Simulation summary

crystal	space group	system	functional	remark	energy of substitution [eV]
AlNbTiC	P-6m2	Hg at the Al position (HgAl) (next to 6 Al and 6 Ti), 1 in 8	rSCAN	doubtful: it includes the strain energy of another functional's geometry	0.6
rock-salt SrS	-	N at the S position (NS), 1 in 27	MACE-MPA-0 (machine-learned potential)	-	3.8
h-Al$_{2}$Ti	-	Hf at the Ti position (HfTi), 1 in 12	PBEsol	-	0.1
ZrCaS$_{3}$	Pnma	P at the S position (PS) (next to 2 Zr), 1 in 24	PBEsol	-	2.4
Al$_{11}$La$_{3}$	C2/m	Sc at the La position (ScLa) (site 2 of 2), 1 in 6	r2SCAN	doubtful: it includes the strain energy of another functional's geometry	0.9
TaHfSe$_{4}$	P-3m1	P at the Se position (PSe) (next to 3 Hf), 1 in 16	r²SCAN+D3(BJ)	-	1.8
InSc$_{3}$N$_{4}$	Cmmm	Mg at the In position (MgIn), 1 in 4	PBEsol	-	-1.2
PtSeTe	P3m1	Cl at the Se position (ClSe), 1 in 9	PBE	doubtful: it includes the strain energy of another functional's geometry	0.2
Zn$_{3}$CdS$_{3}$Te	P3m1	Se at the Te position (SeTe), 1 in 4	SevenNet-l3i5 (machine-learned potential)	-	-0.7
PdS$_{2}$	Pbca	Au at the Pd position (AuPd), 1 in 8	MACE-MPA-0 (machine-learned potential)	doubtful: it includes the strain energy of another functional's geometry	1.0
In$_{6}$As$_{5}$Sb	Pm	Ge at the As position (GeAs) (site 4 of 5), 1 in 10	PBE	doubtful: it includes the strain energy of another functional's geometry	1.2
rock-salt ThN	Fm-3m	Br substituting for N, 1 in 16	r²SCAN+SOC	doubtful: it includes the strain energy of another functional's geometry	3.2
SnPt$_{2}$Li	P6$_{3}$/mmc	Ni at the Li position (NiLi), 1 in 8	PET-OMat-S (machine-learned potential)	-	1.4
AlY$_{3}$N$_{4}$	R-3m	C at the N position (CN) (next to 6 Y), 1 in 16	r2SCAN	-	4.3
LiF	Fm-3m	S substituting for F, 1 in 16	SevenNet-l3i5 (machine-learned potential)	-	6.3
Pt$_{2}$HfSeTe$_{5}$	P3m1	P at the Te position (PTe) (site 4 of 5), 1 in 20	optB88-vdW	doubtful: it includes the strain energy of another functional's geometry	0.4
gray Se	-	P substitutional (PSe), 1 in 27	PBE+D3(BJ)	doubtful: it relaxed to a cell whose proportions differ from the given one's by over 8%	0.5
Al$_{5}$Ti$_{3}$	Pmmm	Sn at the Al position (SnAl) (site 1 of 4), 1 in 20	PBEsol	-	0.2
Zn$_{3}$CdO$_{4}$	P3m1	P at the O position (PO) (site 2 of 4), 1 in 16	PBEsol	-	4.5
SnSi$_{3}$O$_{8}$	Immm	Ga at the Si position (GaSi) (6-fold site), 1 in 12	r2SCAN	-	4.0
NbHfC$_{2}$	P4/mmm	Y at the Hf position (YHf), 1 in 8	PBEsol	-	1.9
Al$_{3}$GaInN$_{5}$	R3m	Pb at the In position (PbIn), 1 in 4	PBE	-	2.4
TiNiSi4	P4/mmm	Pt substituting for Ni, 1 in 4	r²SCAN+rVV10	doubtful: it includes the strain energy of another functional's geometry	0.0
W$_{2}$Ta$_{2}$Se$_{5}$Te$_{3}$	P3m1	P at the Se position (PSe) (site 2 of 5), 1 in 15	PET-OMAD-S (machine-learned potential)	doubtful: it includes the strain energy of another functional's geometry	1.3